{"formula": "Ge3 N8 Si3", "sg": "P-6", "case": "+3.6% biaxial strain in the (0001) plane", "xc": "GLLB-SC", "electron effective mass m* [m0]": 0.32}
{"formula": "Cd1 Mg1 O4 Zn2", "sg": "P3m1", "case": "-2% uniaxial strain along [11-20]", "xc": "DFT (PBE)", "electron effective mass m* [m0]": 0.17}
{"formula": "In2 S1 Se1", "sg": "P-1", "xc": "PBE+D3(BJ)", "electron effective mass m* [m0]": 0.25}
{"formula": "Li2 Nb1 P1 S6", "sg": "R3", "case": "+2% uniaxial strain along [1-100]", "xc": "PBE+D3(BJ)", "electron effective mass m* [m0]": 1.40}
{"formula": "In3Al3PAs5", "sg": "P3m1", "xc": "DFT (r2SCAN)", "electron effective mass m* [m0]": 0.10}
{"formula": "InGa3P2As2", "sg": "Pmm2", "case": "-0.5% biaxial strain in the (001) plane", "xc": "DFT (PBEsol)", "electron effective mass m* [m0]": 0.05}
{"formula": "Ba1 O6 Sn1 Ti2", "sg": "Amm2", "xc": "DFT (PBE)", "electron effective mass m* [m0]": 1.07}
{"formula": "Ge1 N8 Si2 Sn2 Zr1", "sg": "Pm", "case": "-4.5% uniaxial strain along [001], other dimensions held", "xc": "DFT-LDA", "electron effective mass m* [m0]": 0.32}
{"formula": "O10 Ta3 V1", "sg": "Pm", "case": "+1.6% biaxial strain in the (001) plane, other dimensions held", "xc": "DFT (PBEsol)", "remark": "doubtful", "electron effective mass m* [m0]": 2.92}
{"formula": "C1 O8 Si3", "sg": "C2", "xc": "DFT (PBE)", "electron effective mass m* [m0]": 0.53}
{"formula": "rutile titanium dioxide", "sg": "P42/mnm", "case": "+1.5% shear strain between [100] and [001]", "xc": "DFT-LDA", "remark": "doubtful", "electron effective mass m* [m0]": 0.77, "experiment": "unstrained TiO2 (anatase, I41/amd): electron mass 1 m_e (single crystal)"}
{"formula": "Al1 Bi1 O6 Sc2", "sg": "P-6m2", "case": "at 16 GPa", "xc": "DFT (PBE)", "remark": "doubtful", "electron effective mass m* [m0]": 0.78}
{"formula": "Ge2SSe", "sg": "P21/m", "case": "-2.4% uniaxial strain along [100]", "xc": "GLLB-SC", "electron effective mass m* [m0]": 0.27}
{"formula": "hexagonal boron nitride", "xc": "r2SCAN+rVV10", "electron effective mass m* [m0]": 0.54}
{"formula": "Cd3 Pb1 Se4", "sg": "R3m", "xc": "optB88-vdW", "electron effective mass m* [m0]": 0.18}
{"formula": "LaTaN2O", "sg": "Fmmm", "xc": "DFT (PBE)", "remark": "doubtful", "electron effective mass m* [m0]": 0.37}